Computed values

NiK2Br3Cl (space group Immm), double counting: following, kelvin: 600 by PBEsol+DMFT at 600 K, paramagnetic → PM-state E_gap (DMFT) 3.9 eV, largest PM-state long-lived site magnetic moment along one axis calculated with DMFT 1.9 μ_B, maximum DMFT instantaneous local moment √⟨m_z²⟩ 1.90 μ_B
wurtzite-stannite MgCu2SiS4 by r2SCAN → crystallographic density D_x 3.43 g/cm3, decomposition energy (negative if stable) 2 meV per atom, cohesive energy 4.09 eV per atom [experimental value: density = 3.392 g/cm³ (orthorhombic, from X-ray cell)]
WOBr4 (space group I4), gap: HSE06 by the Bethe-Salpeter equation (on r²SCAN's bands, from HSE06's gap) → first optically allowed excitonic transition energy (using the HSE06 bandgap) 1.48 eV
WPb3O6 (space group R-3) by r2SCAN → average volume per atom 16.6 Å³ per atom
TaBe3N3 (space group P-6m2) by PBE → total magnetic moment per atom 0.00 μB per atom
NbCu3Se4 (space group I-42m) by vdW-DF-cx → total magnetic moment per atom 0.00 μB per atom
PbGeTe3 (space group P-31m) by r²SCAN+rVV10 → total magnetic moment per atom 0.00 μB per atom
Ga6Gd (space group P4/nbm) by r2SCAN → crystallographic density D_x 7.17 g/cm3, decomposition energy (negative if stable) -16 meV per atom, cohesive energy 3.35 eV per atom, DOS at E_F 0.14 per eV per atom
Li4CrF7 (space group F-43m) by r²SCAN+U → ΔE_f -3.12 eV per atom
benitoite-type TlGe3TaO9 by r²SCAN+rVV10 → ΔE_f -2.07 eV per atom
NiO3H3 (space group C2) by r²SCAN+U+rVV10 → site magnetic moment (max.) 1.70 μ_B, magnetization 0.00 T, lowest energy among non-FM spin configurations, referenced to FM -1 meV per magnetic atom
RuNb4 (space group I4/m) by PBE → K_0 197 GPa